the reaction Ru(C6H6)(chd)(g) + 1/3 O3(g) → Ru(s) + 2 C6H6(g) + H2O(g) (chd: 1,3-cyclohexadiene) was studied in optB88-vdW//rev-vdW-DF2 (remark: this method missed its lab check, putting depositions too far uphill), where its electronic reaction energy equals -4.01 eV, its reaction free energy with each gas at 1 bar (200 °C) equals -5.23 eV, its reaction free energy with each gas at 1 bar (300 °C) equals -5.47 eV and its reaction free energy with each gas at 1 bar (400 °C) equals -5.71 eV.
Within r²SCAN+rVV10//rev-vdW-DF2, the reaction 4 CoAl(s) + Co(Me-amd)2(g) → 4 AlN(s) + 5 Co(s) + 7/2 C(s) + 9/2 CH4(g) (Me-amd: N,N'-dimethylacetamidinate) (remark: this method missed its lab check, putting depositions too far uphill) is found to have an electronic reaction energy of -12.93 eV, a reaction free energy with each gas at 1 bar (200 °C) of -14.71 eV, a reaction free energy with each gas at 1 bar (300 °C) of -14.99 eV and a reaction free energy with each gas at 1 bar (400 °C) of -15.27 eV.
Within RPBE//rev-vdW-DF2, the reaction Ir(CH2CHCH2)(CO)3(g) + Al(C2H5)3(g) → IrAl(s) + 5/6 CH3CHCH2(g) + 13/4 C2H4(g) + 3 CO(g) + H2(g) (remark: this method missed its lab check, putting depositions too far uphill) is found to have an electronic reaction energy of 1.85 eV, a reaction free energy with each gas at 1 bar (200 °C) of -2.57 eV, a reaction free energy with each gas at 1 bar (300 °C) of -3.38 eV and a reaction free energy with each gas at 1 bar (400 °C) of -4.19 eV.
the reaction Ru(acac)2(CO)2(g) + Al(CH3)3(g) → RuAl(s) + 1/2 CH3CHCHC(CH3)O(g) + 3 CH3CCH(g) + 3/2 HCHO(g) + 2 CO(g) + 2 H2O(g) (acac: acetylacetonate) was studied in r²SCAN+rVV10//rev-vdW-DF2 (remark: this method missed its lab check, putting depositions too far uphill), where its electronic reaction energy equals 9.25 eV, its reaction free energy with each gas at 1 bar (200 °C) equals 3.63 eV, its reaction free energy with each gas at 1 bar (300 °C) equals 2.57 eV and its reaction free energy with each gas at 1 bar (400 °C) equals 1.52 eV.
Within optB88-vdW//rev-vdW-DF2, the reaction 3 Ir(acac)3(g) + 10 SiH2I2(g) → Ir3Si5(s) + 5 SiI4(g) + 9/2 CH3CHCH2(g) + 9 CH2CO(g) + 9/2 C2H4(g) + 9/2 CO2(g) + 10 H2(g) (acac: acetylacetonate) (remark: this method missed its lab check, putting depositions too far uphill) is found to have an electronic reaction energy of 10.23 eV, a reaction free energy with each gas at 1 bar (200 °C) of -9.12 eV, a reaction free energy with each gas at 1 bar (300 °C) of -12.71 eV and a reaction free energy with each gas at 1 bar (400 °C) of -16.28 eV.
the reaction 6 Al(CH3CH(CH2)CH3)3(g) + Ru(C6H6)(chd)(g) → RuAl6(s) + chd(g) + C6H6(g) + 17/2 CH3CH(CH3)CH3(g) + 19/2 CH3C(CH2)CH3(g) + 1/2 H2(g) (chd: 1,3-cyclohexadiene) was studied in rev-vdW-DF2 (remark: this method missed its lab check, putting depositions too far uphill), where its electronic reaction energy equals -2.51 eV, its reaction free energy with each gas at 1 bar (200 °C) equals -12.80 eV, its reaction free energy with each gas at 1 bar (300 °C) equals -14.81 eV and its reaction free energy with each gas at 1 bar (400 °C) equals -16.78 eV.
the reaction Ir(MeCp)(chd)(g) → Ir(s) + chd(g) + cyclo[C(CH2)CHCHCHCH](g) + 1/2 H2(g) (chd: 1,3-cyclohexadiene) was studied in r²SCAN+rVV10//rev-vdW-DF2 (remark: this method missed its lab check, putting depositions too far uphill), where its electronic reaction energy equals 1.04 eV, its reaction free energy with each gas at 1 bar (200 °C) equals -0.31 eV, its reaction free energy with each gas at 1 bar (300 °C) equals -0.55 eV and its reaction free energy with each gas at 1 bar (400 °C) equals -0.80 eV.
Within RPBE//rev-vdW-DF2, the reaction 9/2 Mo(s) + CH3CH2OH(g) → 2 Mo2C(s) + 1/2 MoO2(s) + 3 H2(g) (remark: not checked against measurements) is found to have an electronic reaction energy of -0.39 eV, a reaction free energy with each gas at 1 bar (200 °C) of -1.92 eV, a reaction free energy with each gas at 1 bar (300 °C) of -2.10 eV and a reaction free energy with each gas at 1 bar (400 °C) of -2.29 eV.
Within RPBE//rev-vdW-DF2, the net deposition reaction MoF₅ (g) + 5⁄4 N₂H₄ (g) -> Mo (s) + 5⁄4 N₂ (g) + 5 HF (g) (remark: this method missed its lab check, putting depositions too far uphill) is found to have an electronic reaction energy of 0.17 eV, a reaction free energy with each gas at 1 bar (200 °C) of -2.55 eV, a reaction free energy with each gas at 1 bar (300 °C) of -3.06 eV and a reaction free energy with each gas at 1 bar (400 °C) of -3.57 eV.
the reaction Rh(CH2CHCHCH2)Cp(g) + 47/2 H2O2(g) → Rh(s) + 9 CO2(g) + 29 H2O(g) was studied in r²SCAN+rVV10//rev-vdW-DF2 (remark: this method missed its lab check, putting depositions too far uphill), where its electronic reaction energy equals -76.51 eV, its reaction free energy with each gas at 1 bar (200 °C) equals -85.57 eV, its reaction free energy with each gas at 1 bar (300 °C) equals -87.37 eV and its reaction free energy with each gas at 1 bar (400 °C) equals -89.12 eV.
Within RPBE//rev-vdW-DF2, the reaction IrCl(CO)3(g) + SiHCl3(g) + 3/2 H2(g) → IrSi(s) + 3 CO(g) + 4 HCl(g) (remark: this method missed its lab check, putting depositions too far uphill) is found to have an electronic reaction energy of 2.85 eV, a reaction free energy with each gas at 1 bar (200 °C) of 0.39 eV, a reaction free energy with each gas at 1 bar (300 °C) of -0.09 eV and a reaction free energy with each gas at 1 bar (400 °C) of -0.56 eV.
the reaction 23/2 NiAl(s) + Ni(iPr-dad)2(g) → 5/2 Ni5Al3(s) + 4 AlN(s) + 8 C(s) + 8 CH4(g) (iPr-dad: 1,4-diisopropyl-1,4-diazabutadiene) was studied in RPBE//rev-vdW-DF2 (remark: this method missed its lab check, putting depositions too far uphill), where its electronic reaction energy equals -11.98 eV, its reaction free energy with each gas at 1 bar (200 °C) equals -16.54 eV, its reaction free energy with each gas at 1 bar (300 °C) equals -17.35 eV and its reaction free energy with each gas at 1 bar (400 °C) equals -18.14 eV.
the reaction 3 Mo(C6H6)2(g) + 6 SiH2Cl2(g) → Mo3Si(s) + 6 C6H6(g) + SiCl4(g) + 4 SiCl2(g) + 6 H2(g) was studied in optB88-vdW//rev-vdW-DF2 (remark: this method missed its lab check, putting depositions too far uphill), where its electronic reaction energy equals -0.38 eV, its reaction free energy with each gas at 1 bar (200 °C) equals -6.01 eV, its reaction free energy with each gas at 1 bar (300 °C) equals -7.09 eV and its reaction free energy with each gas at 1 bar (400 °C) equals -8.18 eV.
the reaction 3 Rh(C2H4)2Cp(g) + 4/3 Si3H8(g) → Rh3Si4(s) + 3 CpH(g) + 6 C2H4(g) + 23/6 H2(g) was studied in r²SCAN+rVV10//rev-vdW-DF2 (remark: this method missed its lab check, putting depositions too far uphill), where its electronic reaction energy equals -4.70 eV, its reaction free energy with each gas at 1 bar (200 °C) equals -10.29 eV, its reaction free energy with each gas at 1 bar (300 °C) equals -11.38 eV and its reaction free energy with each gas at 1 bar (400 °C) equals -12.46 eV.
the reaction Ti(C6H6)2(g) + 3 SiH3Cl(g) → TiSi2(s) + 2 C6H6(g) + SiHCl3(g) + 4 H2(g) was studied in r²SCAN+rVV10//rev-vdW-DF2 (remark: this method missed its lab check, putting depositions too far uphill), where its electronic reaction energy equals -1.98 eV, its reaction free energy with each gas at 1 bar (200 °C) equals -3.54 eV, its reaction free energy with each gas at 1 bar (300 °C) equals -3.84 eV and its reaction free energy with each gas at 1 bar (400 °C) equals -4.15 eV.
Within RPBE//rev-vdW-DF2, the reaction MoCl4(g) + 3/2 Si2H6(g) → MoSi2(s) + SiCl4(g) + 9/2 H2(g) (remark: this method missed its lab check, putting depositions too far uphill) is found to have an electronic reaction energy of -3.64 eV, a reaction free energy with each gas at 1 bar (200 °C) of -4.86 eV, a reaction free energy with each gas at 1 bar (300 °C) of -5.08 eV and a reaction free energy with each gas at 1 bar (400 °C) of -5.31 eV.
the reaction TiBr4(g) + 7/3 [AlI3]2(g) + 7/2 H2(g) → TiAl(s) + 1/6 AlBr3(g) + 7/2 AlBrI2(g) + 7 HI(g) was studied in rev-vdW-DF2 (remark: this method missed its lab check, putting depositions too far uphill), where its electronic reaction energy equals 8.76 eV, its reaction free energy with each gas at 1 bar (200 °C) equals 5.42 eV, its reaction free energy with each gas at 1 bar (300 °C) equals 4.80 eV and its reaction free energy with each gas at 1 bar (400 °C) equals 4.19 eV.
Within optB88-vdW//rev-vdW-DF2, the reaction NiCp2(g) + SiH4(g) → NiSi(s) + 2 CpH(g) + H2(g) (remark: this method missed its lab check, putting depositions too far uphill) is found to have an electronic reaction energy of -1.95 eV, a reaction free energy with each gas at 1 bar (200 °C) of -2.45 eV, a reaction free energy with each gas at 1 bar (300 °C) of -2.57 eV and a reaction free energy with each gas at 1 bar (400 °C) of -2.69 eV.
Within rev-vdW-DF2, the reaction Cu(hfac)(vtms)(g) + 3 Al(CH3CH(CH2)CH3)3(g) → CuAl2(s) + Al(CH3CH(CH2)CH3)2(hfac)(g) + vtms(g) + 7/2 CH3CH(CH3)CH3(g) + 7/2 CH3C(CH2)CH3(g) (hfac: hexafluoroacetylacetonate, vtms: vinyltrimethylsilane, SiC5H12) (remark: this method missed its lab check, putting depositions too far uphill) is found to have an electronic reaction energy of -2.49 eV, a reaction free energy with each gas at 1 bar (200 °C) of -6.25 eV, a reaction free energy with each gas at 1 bar (300 °C) of -6.99 eV and a reaction free energy with each gas at 1 bar (400 °C) of -7.71 eV.
the reaction Ni(tmeda)Cl2(g) + 5/2 SiH3CH3(g) → NiSi2(s) + tmeda(g) + 1/2 SiCl4(g) + 5/2 H2(g) + 5/2 CH4(g) (tmeda: tetramethylethylenediamine) was studied in optB88-vdW//rev-vdW-DF2 (remark: this method missed its lab check, putting depositions too far uphill), where its electronic reaction energy equals -2.52 eV, its reaction free energy with each gas at 1 bar (200 °C) equals -4.17 eV, its reaction free energy with each gas at 1 bar (300 °C) equals -4.50 eV and its reaction free energy with each gas at 1 bar (400 °C) equals -4.83 eV.
the reaction WOCl4(g) + 5 SiH2I2(g) → WSi2(s) + 2 SiCl2(g) + SiO(g) + 10 HI(g) was studied in RPBE//rev-vdW-DF2 (remark: this method missed its lab check, putting depositions too far uphill), where its electronic reaction energy equals 7.62 eV, its reaction free energy with each gas at 1 bar (200 °C) equals 2.72 eV, its reaction free energy with each gas at 1 bar (300 °C) equals 1.82 eV and its reaction free energy with each gas at 1 bar (400 °C) equals 0.92 eV.
Within RPBE//rev-vdW-DF2, the reaction Co(CO)4(g) → Co(s) + 2 C(s) + 2 CO2(g) (remark: this method missed its lab check, putting depositions too far uphill) is found to have an electronic reaction energy of -2.08 eV, a reaction free energy with each gas at 1 bar (200 °C) of -2.15 eV, a reaction free energy with each gas at 1 bar (300 °C) of -2.17 eV and a reaction free energy with each gas at 1 bar (400 °C) of -2.19 eV.
Within rev-vdW-DF2, the reaction [RuCl2(CO)3]2(g) + 8 SiHCl3(g) → Ru2Si3(s) + 5 SiCl4(g) + 6 CO(g) + 8 HCl(g) (remark: this method missed its lab check, putting depositions too far uphill) is found to have an electronic reaction energy of 6.30 eV, a reaction free energy with each gas at 1 bar (200 °C) of -0.41 eV, a reaction free energy with each gas at 1 bar (300 °C) of -1.69 eV and a reaction free energy with each gas at 1 bar (400 °C) of -2.95 eV.
Within RPBE//rev-vdW-DF2, the reaction RhCp(CO)2(g) + 3/2 SiH2Cl2(g) → RhSi(s) + CpH(g) + 1/2 SiCl2(g) + 2 CO(g) + 2 HCl(g) (remark: this method missed its lab check, putting depositions too far uphill) is found to have an electronic reaction energy of 1.86 eV, a reaction free energy with each gas at 1 bar (200 °C) of -0.18 eV, a reaction free energy with each gas at 1 bar (300 °C) of -0.58 eV and a reaction free energy with each gas at 1 bar (400 °C) of -0.98 eV.